DFT results

Task: estimate the one-shot HSE06 on r²SCAN+rVV10 orbitals and geometries result for a substrate-free HfO2 film 6 cation layers thick, cut parallel to the (001) plane of the monoclinic P21/c crystal (2×1 cell, bare, doped with 1 Nb for Hf and 1 N for O per 53 Å² cell, dopants in the outermost cation layer) (remark: not checked against measurements).
Answer: Nb solution energy with monoclinic NbON as source and monoclinic HfO2 as sink -0.276 eV per Nb